{"formula": "Ca5 Nb2 O8 Sr1", "sg": "I4/mmm", "xc": "r2SCAN", "remark": "doubtful", "DOS near EF (about ±0.4 eV) [states/eV per atom]": 0.422}
{"formula": "epsilon-W2C", "case": "neutral W_i defect, 27-atom simulation cell", "xc": "LDA", "DOS near EF (about ±0.4 eV) [states/eV per atom]": 0.471}
{"formula": "Nb2W2S5Se3", "sg": "P3m1", "case": "I substituting for Se (site 2 of 3), 1 in 9", "xc": "PBE+D3(BJ)", "remark": "doubtful", "DOS near EF (about ±0.4 eV) [states/eV per atom]": 0.337}
{"formula": "Mg1 Si1", "sg": "P-1", "xc": "BLYP", "DOS near EF (about ±0.4 eV) [states/eV per atom]": 0.286}
{"formula": "Br1 N2 Sc1 V2", "sg": "P-6m2", "xc": "PBEsol", "DOS near EF (about ±0.4 eV) [states/eV per atom]": 0.709}
{"formula": "C3 Nb1 Ta1 Ti1", "sg": "Pm", "case": "neutral V_Ti defect (site 2 of 2), 24-atom simulation cell", "xc": "r2SCAN", "DOS near EF (about ±0.4 eV) [states/eV per atom]": 0.244}
{"formula": "Ca1 Ge1 H1 Ni1", "sg": "P4/nmm", "case": "Ga_Ge defect, x_Ga = 12.5%", "xc": "PBEsol", "DOS near EF (about ±0.4 eV) [states/eV per atom]": 0.382}
{"formula": "Cu2 Sc1", "sg": "I4/mmm", "case": "Pt_Cu defect, 1 out of 18", "xc": "PBE", "DOS near EF (about ±0.4 eV) [states/eV per atom]": 0.417}
{"formula": "Bi1 O2 Y2", "sg": "I4/mmm", "case": "neutral Y_i defect, 25-atom simulation cell", "xc": "PBEsol", "DOS near EF (about ±0.4 eV) [states/eV per atom]": 0.182}
{"formula": "Ge1 Ni2 Zn1", "sg": "Fm-3m", "case": "neutral Ni_Zn defect, 32-atom simulation cell", "xc": "WC", "DOS near EF (about ±0.4 eV) [states/eV per atom]": 0.546}
{"formula": "MoSiC2", "sg": "P63mc", "xc": "r2SCAN", "remark": "doubtful: the average over energy may be far from the value at the Fermi level itself, and can even change the other way", "DOS near EF (about ±0.4 eV) [states/eV per atom]": 0.473}
{"formula": "TiS2", "sg": "P-3m1", "xc": "PBE+D3(BJ)", "DOS near EF (about ±0.4 eV) [states/eV per atom]": 0.220}
{"formula": "ordered HgS0.5Te0.5", "sg": "R3m", "xc": "LAK", "DOS near EF (about ±0.4 eV) [states/eV per atom]": 0.083}
{"formula": "As3 Cd4 Rb1", "sg": "R-3m", "xc": "revPBE+D3(BJ)", "DOS near EF (about ±0.4 eV) [states/eV per atom]": 0.067}
{"formula": "Al1 Ga5 N5 P1", "sg": "P3m1", "xc": "r2SCAN", "DOS near EF (about ±0.4 eV) [states/eV per atom]": 0.040}
{"formula": "Al5 Co1 Ni4", "sg": "Cmmm", "xc": "SCAN", "DOS near EF (about ±0.4 eV) [states/eV per atom]": 0.430, "spin polarisation of the electronic states near the Fermi level [%]": -5.01, "maximum site-projected spin moment [Bohr magnetons]": 0.971}